α-cristobalite SiO2(101) slab bearing 4.9 single silanols (≡Si-OH) per square nanometer of surface, band of the bend of OH bonded to Si (mixed with the Si-O stretch of OH bonded to Si; one mode per cell) at the reacting site after the step O-H* + Ir(MeCp)(chd) → O-Ir(chd)* + MeCpH (chd = 1,3-cyclohexadiene), cell area 1.6 nm²
functional: r2SCAN+rVV10
remark: such values missed their lab check in r2SCAN+rVV10; the product may have lower forms
vibrational frequency in the harmonic approximation: 883 cm^-1